{"formula": "Sn5C4Si3", "sg": "P3m1", "xc": "PET-MAD-S 1.6 (machine-learned potential)", "remark": "without LO-TO splitting", "top zone-centre optical mode [cm-1]": 863}